Computed values

[HSE06] Sn substituting for Ge at the NiGe(212)/Ge(001) interface, 1.55×10¹⁴ per cm² (remark: an idealized interface; the same calculation in r2SCAN failed its lab check): Schottky barrier height for electrons = 0.58 eV, φ_B,p = 0.16 eV
[r²SCAN+rVV10] film of tetragonal titanium aluminide (001) on triclinic HZO(101) [baddeleyite (-101)]: shortest nearest-neighbor distance across the interface = 2.02 Å, interface dipole potential = 1.91 eV
[HSE06 + spin-orbit coupling] CdₓZn₁₋ₓO (x = 0.0625)/MgₓZn₁₋ₓO (x = 0.3125) heterostructure (substrate: GaN(0001)) (remark: this method failed a lab check: barrier for holes): ΔE_v (Cd₀.₀₆₂₅Zn₀.₉₃₇₅O relative to Mg₀.₃₁₂₅Zn₀.₆₈₇₅O) = 0.286 eV
[r²SCAN with hybrid band edges] SiO₁.₄₅N₀.₃₆/InGaSb₂ (remark: a learned potential made the glass; this method failed its lab check): ΔE_c (SiO1.45N0.36 relative to InGaSb2) = 3.943 eV, ΔE_v (InGaSb2 relative to SiO1.45N0.36) = 3.332 eV
[HSE06] P-4m2 AlInP2(112) [zincblende (110)] on P-4m2 AlGaAs2(100) [zincblende (110)], fit 3 (remark: not checked against measurements): ΔE_v (AlInP₂ relative to AlGaAs₂) = -0.39 eV, ΔE_c (AlInP₂ relative to AlGaAs₂) = 0.03 eV
[r²SCAN] Se in place of As at the interface of In0.5Al0.5As on In0.5Ga0.5As(001), 1.44×10¹⁴ per cm²: ΔE (substituting for As in bulk In₀.₅Ga₀.₅As, relative to the main interface site) = -0.07 eV, dopant energy when replacing arsenic in the seventh atomic layer on the In₀.₅Ga₀.₅As side, referenced to the principal interface site = -0.05 eV, relative energy ΔE at the substitutional As site in the third atomic layer of In₀.₅Ga₀.₅As (main interface site taken as zero) = 0.00 eV, relative energy E_rel at the arsenic site in the 1st atomic plane of In₀.₅Ga₀.₅As (main interface site taken as zero) = 0.02 eV, E(As site, 2nd In₀.₅Al₀.₅As atomic layer) − E(main interface site) = 0.08 eV, ΔE (substituting for As in bulk In₀.₅Al₀.₅As, relative to the main interface site) = 0.14 eV
[r²SCAN with HSE06 band edges] IrGa/aluminum nitride (0001̄) metal-semiconductor junction (remark: this method failed its lab check): Φ_Bn = 2.87 eV, Φ_Bp = 2.73 eV
[r²SCAN with hybrid band edges] GaScO₃/4H-SiC (remark: a learned potential made the glass): ΔE_v (4H-SiC relative to GaScO₃) = 2.142 eV
[r²SCAN+rVV10 with HSE06 band edges] iridium(111) on calcium oxide (001) (rock salt structure): Φ_Bn = 3.29 eV
[r²SCAN+rVV10 with HSE06 band edges] Pm-3m YbIn(110) on Pn-3m SiC2N4(110) (remark: this method failed a lab check: a barrier's change between two metals on one substrate): Φ_Bn = 1.34 eV, Φ_Bp = 4.22 eV
[r²SCAN+rVV10] film of tetragonal niobium tetratelluride (110) on monoclinic niobium pentoxide (001) (remark: this method failed a lab check: work of separation): work of interfacial separation = 0.22 J m⁻²
[r²SCAN] Si-for-Ga substitution at the Pd/GaN interface, Pd(001) on GaN(0001), 0.71×10¹⁴ per cm² (remark: the reference site may not be converged; an idealized interface; this method failed its lab check on Si and Ge): E_seg (relative to bulk GaN) = -1.09 eV